Crystal	Space group	System	Theory	Remark	Result
In1 Pd5 Se1	P4/mmm	geometry optimized at the r²SCAN level	r2SCAN + Boltzmann transport with a constant mean free path	this method missed its lab check	initial slope dρ_H/dB of the ordinary Hall resistivity for B ∥ a at 295 K (negative if electron-like) -5.61 ×10⁻¹⁰ m³/C; RH (ordinary, B → 0, B ∥ c, T = 295 K, negative if electron-like) -4.33 ×10⁻¹⁰ m³/C; direction-averaged initial slope dρ_H/dB of the ordinary Hall resistivity at 295 K (negative if electron-like) -5.19 ×10⁻¹⁰ m³/C
bare TiN(100)	-	ordered monolayer of the phosphonic acid C2H7O3P (R-PO(OH)2 → RPO3H* + ½ H2, R = ethyl), 3.74 molecules per nm², 1 per cell	BEEF-vdW on rev-vdW-DF2 geometries	this kind of calculation missed its lab check; such changes were mostly too negative	ΔWF upon coating 0.49 eV
H_i in a-In-Ga-O (In:Ga = 2:1)	-	simulation cell of 180 atoms, sample ID 5	HSE06	a learned potential made the glass; the activation energy is too high, to judge by measurements	activation energy for long-range migration out of the deepest trap site, charge +1 1.26 eV
Al(CH3CH(CH2)CH3)(EtCp) adsorbed on Al/Ni-terminated NiAl(110)	-	-	r2SCAN+rVV10//rev-vdW-DF2	the same calculation in rev-vdW-DF2 missed its lab check	formation energy (reference species: Al(s), CH4(g), H2(g)) 9.04 eV
amorphous SiO2	-	one CO2 molecule, at one cell's bottleneck, in a ring of 7 Si and 7 O atoms, centred 2.06 Å from the nearest atom of the undisturbed glass, closest contact C to O 2.55 Å	r2SCAN+rVV10	a learned potential made the glass	jump distance 4.7 angstrom; largest shift in position of a glass atom from before to after the hop 0.6 angstrom; single-jump Ea from the less stable side (coarser settings) 0.37 eV; single-jump Ea from the more stable side (coarser settings) 0.85 eV
elemental tantalum (Ta)	Im-3m	vacancy-mediated molybdenum diffusion, substituting for Ta, as a complex with a vacant Ta site	r2SCAN	not checked against measurements	Em (3D) 1.32 eV; highest transition-state energy among the impurity hops, referenced to the ground-state impurity–vacancy complex 1.32 eV; Eb(solute–vacancy), with Eb > 0 for attraction 0.09 eV
Fe(CO)2(NO)2⁻(g) → Fe(CO)2(NO)(g) + NO⁻(g)	-	-	ωB97M-V//ωB97X-D3(BJ)	not checked against measurements; spin-contaminated	ΔE of dissociation at 0 K 3.10 eV
HfO2 + 9.38 at.% Si (cation basis), orthorhombic Pbca, antipolar	-	cell and ions relaxed to zero stress, single Hf29Si3O64 SQS cell	r2SCAN+rVV10	not checked against measurements	calculated band gap Eg (counting any defect levels) 4.39 eV
gaseous ReS3⁺	-	singlet, cation of: rhenium trisulfide	ωB97X-D3(BJ)	-	zero-point energy correction 0.149 eV
Ti-segregated Cu(111)/Ru(0001) coincidence interface	-	area per solute 0.72 nm², surface cell ratio 13:12, relative rotation 16.1°, residual Ru strain -2.7% / -2.7%	RPBE	the same calculation in r2SCAN missed its lab check; an idealized interface, with no sites tried inside the Ru; the conductor would break within itself first	Δ(2γ_int) per solute atom in the Rice-Wang model, solute on the Cu fracture surface (negative = embrittling) 0.77 eV
theta-copper dialuminide	I4/mcm	geometry optimized at the r²SCAN level	LAK	-	a-axis ρ₀λ figure of merit in the constant-mean-free-path approximation 8.56 ×10⁻¹⁶ Ω m²; c-axis ρ₀λ figure of merit in the constant-mean-free-path approximation 7.02 ×10⁻¹⁶ Ω m²; ρ0λ from the directionally averaged conductivity in the constant-mean-free-path approximation 7.98 ×10⁻¹⁶ Ω m²
the reaction NbF5* → NbF4* + F* on Si-terminated NbSi2(10-12)	-	-	optB88-vdW//rev-vdW-DF2	the same calculation in rev-vdW-DF2 missed its lab check	activation barrier relative to the adsorbed reactant 0.01 eV; ETS relative to the gas-phase reactant -0.77 eV